Simulation summary

At the rev-vdW-DF2 level, the reaction NiH(tmeda)Cl* → Ni(tmeda)Cl* + H* on Al/Ni-terminated NiAl(110) (tmeda: tetramethylethylenediamine) (remark: further bonds break past the saddle) shows a d(Ni–H) at the transition state for the bond being cleaved of 2.17 Å, a magnitude of the TS imaginary frequency with the slab atoms held fixed of 503 cm-1, a Bader charge on the adsorbate in the transition state (net) of -1.02 e and a zero-point energy correction to the forward activation energy of -0.09 eV.